Simulation summary

Formula & Space group & System & Method & Electron affinity χ [eV] \\
\hline
(11-20)-oriented rhombohedral AuGaTe$_{2}$ surface & #160 & 9.1 Å film & DFT-PBE & 4.33 \\
NaH & Fm-3m & (001) surface, 16.8 Å film & DFT-PBEsol & 0.89 \\